DFT results

InSb3Te6 (#8) was studied in r²SCAN+rVV10 (remark: doubtful), where its density of states within about 0.2 eV of the Fermi energy equals 0.062 states/eV per atom.

Within r²SCAN+rVV10, In replacing Ru (InRu) in pyrite-type RuTe2 (doped with 25% indium) is found to have a density of states within about 0.4 eV of the Fermi energy of 0.413 states/eV per atom.

A (0 1 0) slab of BaAg2TiS4 (#23) (3.5-Å-thick slab) was studied in r2SCAN meta-GGA, where its mean NN distance equals 2.428 Å, its z_max − z_min of the slab's atomic positions equals 2.485 Å and its minimum interatomic distance equals 2.302 Å.

A (10-10) slab of wurtzite CuCl (#186) (13.2-Å-thick slab) was studied in LDA+U, where its computed direct band gap equals 2.053 eV. In the lab, bulk CuCl (zincblende, F-43m) shows a band gap of 3.42 eV (4 K, exciton absorption series).

Ru3Ga (#139) was studied in rev-vdW-DF2, where its density of states within about 0.2 eV of the Fermi energy equals 1.162 states/eV per atom and its Fermi velocity averaged over the Fermi surface equals 3.547 10⁵ m/s.

Within DFT (PBE), PdNiSi2 (Pmn21) is found to have an enthalpy of formation of -0.5 eV per atom.

Within DFT (PBEsol), a (0 1 0) slab of ordered Hf0.8Zr0.2N (#71) (9.0-Å-thick slab) is found to have a density of states within about 0.2 eV of the Fermi energy of 0.422 states/eV per atom.

ordered BiSbS1.5Te0.25Se1.25 (#6) was studied in HSE03, where its computed band gap equals 0.7 eV.

A (1 1 0) slab of Mo2CoS4 (#12) (9.2-Å-thick slab) was studied in DFT (PBE), where its mean NN distance equals 2.300 Å, its z_max − z_min of the slab's atomic positions equals 8.669 Å and its minimum interatomic distance equals 2.228 Å.

Within r2SCAN meta-GGA, rock-salt AgCl is found to have a computed largest eigenvalue gap in the neighborhood of the Fermi level of 1.425 eV and a computed energy gap between occupied and unoccupied states of 1.425 eV. Measurements on AgCl (Fm-3m) find a band gap of 3.2 eV (indirect).

Within r2SCAN meta-GGA, a (001)-oriented slab of NiFe (film thickness ~8 Å, {311}-oriented with respect to the parent cubic axes, Ru in place of the outermost Fe) is found to have a density of states within about 0.2 eV of the Fermi energy of 0.865 states/eV per atom, a spin polarization around the Fermi energy of -30.62 % and a maximum spin magnetic moment on a single atom of 2.930 μB.

ordered TiNiSi0.5Ge0.5 (#31) was studied in DFT (PBE), where its volumetric mass density equals 6.369 g/cm^3, its mean NN distance equals 2.422 Å, its length of lattice vector a equals 3.706 Å, its unit-cell edge length b equals 6.223 Å, its c-axis lattice parameter equals 7.096 Å and its average nearest-neighbor distance around Ge (CN = 9) equals 2.535 Å.

C (#166) was studied in rVV10, where its length of lattice vector a equals 2.470 Å, its c-axis lattice parameter equals 20.64 Å, its volumetric mass density equals 2.194 g/cm^3, its mean NN distance equals 1.426 Å and its average spacing between adjacent layers equals 3.441 Å. Experiment gives C (phase not stated) a density of 3.5 g/cm³ (293 K, higher of two allotrope values).

Within DFT (PBE), a (1 0 0) slab of TiAg (#129) (5.7-Å-thick slab) is found to have a computed band gap of 0.0 eV.

Within r2SCAN meta-GGA, a (0 0 1) slab of rock-salt HfN (#225) (4.5-Å-thick slab) (remark: doubtful: it includes the strain energy of another functional's geometry) is found to have a surface energy per unit area of 1.7 J m-2.

A (1 1 0) slab of body-centered cubic K (11.1-Å-thick slab) was studied in DFT-LDA, where its density of states within about 0.2 eV of the Fermi energy equals 0.809 states/eV per atom.